Simulation summary

formula & case & functional & remark & (+1/-1) level's depth below the conduction band minimum [eV] \\
\hline
one Cl atom replacing one O atom in a-InGaZnO₄ at a reduced density of 5.24 g/cm³ & at an O site originally bonded to Ga at 1.82 Å, Zn at 1.90 Å, In at 2.11 Å & DFT (r2SCAN) & a learned potential made the glass; not checked against measurements; one site in one model; in a larger cell the conduction band may take its electrons; the ion has left its site, so it's more like an interstitial near a neutral vacancy & -0.38 \\